DFT results

Within HISS, the (1 1 0) monoclinic strontium vanadium oxide SrV3O8 surface (C2/m) (4.7 Å thick film) is found to have an electron affinity of 4.8 eV.

the (10-10) trigonal Pb5SnS4Se2 surface (P-3m1) (10.9 Å thick film) was studied in GGA-PBEsol, where its electron affinity equals 4.1 eV.

Within r²SCAN, the (11-20) surface of RbTlS (P3m1) (4.3 Å film) is found to have an electron affinity of 1.6 eV.

Within DFT-LDA, the (1 0 0) monoclinic ordered SnS0.2Se0.8 surface (C2/m) (12.1 Å thick film) (remark: doubtful: the cells may differ in a second way, such as a distortion that only some of them made, so their differences needn't come from the stated change) is found to have an electron affinity of 4.3 eV.

the (11-20) trigonal sodium rhodium sulfide NaRhS2 surface (P-3m1) (10.8 Å thick film) was studied in WC, where its electron affinity equals 4.3 eV.

the (1 0 0) tetragonal magnesium mercury zinc telluride MgHg2Zn2Te5 surface (I-4m2) (8.9 Å thick film) was studied in PBEsol+D3, where its electron affinity equals 3.9 eV.

Within HSE, the (001) surface of Cs2HgF4 (I4/mmm) (21.4 Å film) is found to have an electron affinity of 2.3 eV.

Within HSE, the (100) surface of SrZnO2 (Pnma) (11.6 Å film) (remark: doubtful: the cells may differ in a second way, such as a distortion that only some of them made, so their differences needn't come from the stated change) is found to have an electron affinity of 3.4 eV.

The (001) surface of Bi2SSe2 (Pnma) (17.3 Å film) was studied in HISS, where its electron affinity equals 4.2 eV.

Within HISS, a two-dimensional (2D) nanosheet of orthorhombic sodium tin bromide (Cmc21) (layer count 1) is found to have an electron affinity of 3.7 eV.

Within HLE16, the (0 1 0) monoclinic In4GaPAs4 surface (Cm) (6.3 Å thick film) is found to have an electron affinity of 4.8 eV.

Within PBEsol+D3(BJ), the (0001) surface plane of quartz (silicon dioxide) (P3221) (5.5 Å thick film) is found to have an electron affinity of 4.6 eV. When SiO2 (amorphous) is measured, the electron affinity is 0.9 eV (300 K, approximate).

the (1 0 1) tetragonal gold gallium selenide AuGaSe2 surface (I-42m) (10.3 Å thick film) was studied in GGA-PBEsol, where its electron affinity equals 4.2 eV.

A two-dimensional (2D) nanosheet of rhombohedral HfZr2S3Se3 (R3) (layer count 1) was studied in r2SCAN+D3(BJ) (remark: doubtful), where its electron affinity equals 5.1 eV.

Within HSEsol, a two-dimensional (2D) nanosheet of ordered Hf0.6Zr0.4Se2 is found to have an electron affinity of 5.0 eV.

The (100) surface of In3AsSSe2 (Pmn21) (6.2 Å film) was studied in r²SCAN, where its electron affinity equals 4.4 eV.

Within r²SCAN, the (11-20) hexagonal cesium iridium sulfide CsIrS2 surface (P63/mmc) (9.4 Å thick film) is found to have an electron affinity of 2.3 eV.

The (11-20) surface of hexagonal Gd2O2S (P-3m1) (3.8 Å film) was studied in HSE, where its electron affinity equals 1.9 eV.

the (1 1 0) orthorhombic magnesium zinc telluride MgZn2Te3 surface (C2221) (5.9 Å thick film) was studied in r²SCAN, where its electron affinity equals 3.4 eV.

Within MS1, the (010) surface of SrHOBr (C2/m) (10.6 Å film) is found to have an electron affinity of 1.3 eV.

A two-dimensional (2D) nanosheet of trigonal germanium monotelluride (P3m1) (layer count 1) was studied in optB86b-vdW (remark: doubtful), where its electron affinity equals 3.7 eV. When GeTe (R3m) is measured, the electron affinity is 4.2 eV (2e+20 carriers per cm³, from Al-Al2O3-GeTe junction, tunnelling).

the (11-20) rhombohedral KO3Br surface (R3m) (5.9 Å thick film) was studied in r²SCAN, where its electron affinity equals 2.0 eV.

Within HSE, a slab cut parallel to the (010) plane of beryllium zinc selenide BeZnSe2 (film thickness ~8 Å, {110}-oriented with respect to the parent cubic axes) is found to have an electron affinity of 2.7 eV.

the (0 1 0) monoclinic silver gallium telluride surface (P21/c) (8.2 Å thick film) was studied in BEEF-vdW, where its electron affinity equals 4.1 eV.

The (11-20) surface of CdIn4Sb4S (R3m) (9.1 Å film) was studied in SG4, where its electron affinity equals 3.7 eV.

the (10-10) rhombohedral Tl2MnGeCl6 surface (R-3) (8.3 Å thick film) was studied in BEEF-vdW (remark: not the ground state), where its electron affinity equals 3.7 eV.

Within HISS, a two-dimensional (2D) nanosheet of YSiTe3 is found to have an electron affinity of 4.5 eV.

the (1 0 0) tetragonal rubidium calcium chloride surface (P4/mbm) (11.1 Å thick film) was studied in HSE12, where its electron affinity equals 1.8 eV.

the (1 1 0) tetragonal B2CS surface (I-42d) (10.2 Å thick film) was studied in DFT-LDA, where its electron affinity equals 4.8 eV.

the (10-10) hexagonal Na3Sr3Sb2Bi surface (P-62m) (14.2 Å thick film) was studied in HSEsol+SOC, where its electron affinity equals 2.2 eV.

A sheet of InGa3TeSe3 (Cm) (1 layer) was studied in r2SCAN+D4 (remark: doubtful), where its electron affinity equals 4.0 eV.

Within r²SCAN, the (110) surface of BaZrF6 (Cmme) (12.6 Å film) is found to have an electron affinity of 1.9 eV.